Simulation summary

PBEsol gives Ni3S (Cmcm, no. 63) (+3% biaxial strain in the (001) plane) a volume per atom of 11 Å3/atom. LDA (VWN) gives GeSc2STe3 (R3m) (+1% biaxial strain in the (0001) plane) a calculated band gap Eg of 0.0 eV. PBEsol predicts that As2HgNa2Rb2 (R-3m, no. 166) has an elastic stiffness constant C33 of 39.27 GPa, an elastic stiffness constant C44 of 2.28 GPa and a longitudinal acoustic velocity (polycrystalline average) of 2.452 km/s. PET-OMat-S (machine-learned potential) gives CaSeTeY (R3m, no. 160) an elastic stiffness constant C44 of 43.25 GPa, a Voigt-Reuss-Hill Poisson ratio ν_VRH of 0.259, a longitudinal acoustic velocity (polycrystalline average) of 4.288 km/s, a S-wave velocity of the polycrystalline material of 2.445 km/s and a θD from elastic constants of 267.3 K. PBEsol predicts that C6NbVW4 (P-6m2, no. 187) has an elastic stiffness constant C33 of 893.7 GPa, an elastic stiffness constant C44 of 214.9 GPa, a Voigt-Reuss-Hill Poisson ratio ν_VRH of 0.243, a longitudinal acoustic velocity (polycrystalline average) of 7.203 km/s, a S-wave velocity of the polycrystalline material of 4.197 km/s and a θD from elastic constants of 637.9 K. PBEsol predicts that K4Pd2S5O (Cm) has a formation energy from the elements of -0.7 eV per atom. GW (G₀W₀@r2SCAN) gives cotunnite hafnia (Pnma, no. 62) (+2.4% biaxial strain in the (001) plane) a calculated band gap Eg of 5.0 eV. Experiment gives unstrained HfO2 (phase not stated) a band gap of 5.8 eV (approximate value). PBEsol gives Cl3NaZn (R-3, no. 148) a bulk modulus B0 of 33 GPa.